TiSrN2, (100)-cut slab, ~10 Å thick, outermost Ti replaced by Ge | r2SCAN | ionization potential: 4.00 eV
HgZnTe2 (Pna21), (010) surface, 8.9 Å film | PBEsol | ionization potential: 5.21 eV
HgCd4Te5(010) (Cm), film thickness 6.9 Å | r2SCAN | ionization potential: 5.41 eV
TaZrAlO6(100) (P4_2nm), film thickness 9.3 Å | HSE06 | ionization potential: 8.80 eV